First-principles data

## Mg3Zn2O5(010) (Immm, No. 71), film 4.2 angstroms in thickness
LDA results
ionization potential: 5.28 eV

## Al2AsSb(11-20) (P3m1, No. 156), film 8.4 angstroms in thickness
rev-vdW-DF2 results
ionization potential: 5.15 eV

## InGaZnO4(11-20) (R3m, No. 160), film 8.4 angstroms in thickness
PBE0+D4 results
remark: doubtful: the cell's symmetry or starting geometry may have kept it from a lower structure
ionization potential: 7.49 eV

## NaBiS2(11-20) (R-3m, No. 166), film 6.1 angstroms in thickness
LDA results
ionization potential: 4.63 eV

## Sn4SSe2Te (Pm, No. 6), two-dimensional crystal, 2-layer stack
HSE06@PBE results
remark: doubtful
ionization potential: 4.66 eV

## MoSe2, sheet
PBEsol results
ionization potential: 5.36 eV

## WMoTe4 (C2/m, No. 12), two-dimensional crystal, layer count 1
rev-vdW-DF2 results
ionization potential: 5.00 eV

## CdTe, (10-10) surface slab, ca. 12 Å thick
LDA results
ionization potential: 5.48 eV

## 2H-Si(10-10), 6.6 Å film with H-terminated surfaces
BLYP results
ionization potential: 4.56 eV

## Ag2AlGaAs2I2 (C2), (100) surface, 12.3 Å film
HSE06@PBE results
ionization potential: 5.45 eV

## Mg6SiGe2 (Immm), (100) surface, 4.5 Å film
HSE06 results
ionization potential: 3.94 eV

## In3Se2S (Cm, No. 8), two-dimensional crystal, layer count 1
HSE06@PBE results
ionization potential: 6.56 eV

## CdZn3O4(11-20) (P3m1, No. 156), film 8.4 angstroms in thickness
PBE results
ionization potential: 5.84 eV

## wurtzite BeO(11-20), film 10.8 angstroms in thickness
PW91 results
ionization potential: 7.39 eV

## MgZnO2(11-20) (P3m1, No. 156), film 9.8 angstroms in thickness
HSE06@PBE results
ionization potential: 7.23 eV

## SnS2, neutral tin-on-sulfur antisite in a sheet, 36-atom supercell
PBEsol results
remark: doubtful
ionization potential: 5.52 eV

## Cd2STe(11-20) (P3m1, No. 156), film 6.5 angstroms in thickness
HSE06 results
ionization potential: 6.13 eV

## YGaSe3 (P3m1), sheet, 1 layer
HSE06@PBE results
remark: doubtful
ionization potential: 7.07 eV

## WMoS2Te2 (Cm, No. 8), two-dimensional crystal, 2-layer stack
r²SCAN+rVV10 results
ionization potential: 5.12 eV

## AgCu3O2, (0001) surface slab, thickness: approx. 12 Å, indexing: ordered cell, substitution: Se for outermost O
PBE results
ionization potential: 4.97 eV

## cubic Ca2Si(111), film 16.6 angstroms in thickness
PBEsol results
ionization potential: 2.85 eV

## WZ InP(10-10), film 3.6 angstroms in thickness
PBE+D3 results
ionization potential: 5.31 eV
experiment: InP (phase not stated): ionisation energy 5.69 eV (photothreshold)

## HgTe(110) (F-43m, No. 216), film 9.4 angstroms in thickness
PBEsol results
ionization potential: 5.02 eV
experiment: HgTe (F-43m): ionisation energy 5.5 eV (photoelectric threshold)

## MgZn4SSe4(11-20) (R3m, No. 160), film 4.0 angstroms in thickness
PBE results
ionization potential: 5.88 eV

## wurtzite MgTe(10-10), film 16.0 angstroms in thickness
r2SCAN results
ionization potential: 6.11 eV

## LiBeAs (P4/nmm), (100) surface, 11.3 Å film
PBEsol results
ionization potential: 4.23 eV

## In2AlPAs2 (Cm), (010) surface, 8.3 Å film
HSE06 results
ionization potential: 5.62 eV

## GeGaSbTe4 (R3m), sheet, 1 layer
optB88-vdW results
remark: doubtful
ionization potential: 5.17 eV

## low quartz (SiO2), (0001)-oriented surface, film 7.3 angstroms in thickness
PBE results
ionization potential: 8.46 eV
experiment: SiO2 (amorphous): ionisation energy 9.4 eV

## wurtzite AlP(11-20) (P63mc, No. 186), film 15.5 angstroms in thickness
rSCAN results
ionization potential: 6.02 eV

## Bi3SbTe6 (Cm, No. 8), two-dimensional crystal, layer count 1
PBE+D3(BJ) results
ionization potential: 5.23 eV

## TiO2-II (Pbcn), (010) surface, 8.2 Å film
PBEsol results
ionization potential: 7.19 eV
experiment: TiO2 (anatase, I41/amd): ionisation energy 7.3 eV (valence band maximum relative to vacuum)